First-principles data

compound, space group, system, method, remark, binding energy Eb of the defect pair (negative for attraction) [eV]
Y₂Sc₂Si₂O₉F, P1, middle pair, r²SCAN, doubtful: it includes the strain energy of another functional's geometry, 0.325
Cd₉TeSe₈, R3m, well-separated dopants, Stillinger-Weber (force field), -, -0.044
W₉Ge₆Si₁₀Sb₂, C2/m, well-separated dopants, PET-MAD-S 1.6 (machine-learned potential), -, -0.187
BC₈, -, "two-dimensional (2D) nanosheet, two dopants in close proximity", Tersoff (force field), -, 1.397
Ga₁₅Ge₂As₁₀Sb₃, P1, well-separated dopants, PBE, doubtful: it includes the strain energy of another functional's geometry, -0.001
AlSi₅Ge₆, Cm, well-separated dopants, GFN1-xTB (tight binding), -, 0.368
Ca₈SCl₁₅, Cm, middle pair, r2SCAN+D3(BJ)-ATM, "doubtful: the cells may differ in a second way, such as a distortion that only some of them made, so their differences needn't come from the stated change", -3.717
Y₂Sc₄In₂CN₇, Cm, two dopants in close proximity, r²SCAN, -, -0.495
In₇Sb₇S₇P₂Te₁₂, P1, two dopants in close proximity, PBEsol+D3, doubtful: it includes the strain energy of another functional's geometry, 0.596
YTh₃P₇Cl, P1, two dopants in close proximity, PBEsol, -, 0.834
Si₄O₇N, P1, middle pair, r²SCAN, doubtful: it includes the strain energy of another functional's geometry, -0.026
Si8Ge7S, Cm, close pair, PBE, doubtful: it includes the strain energy of another functional's geometry, -0.848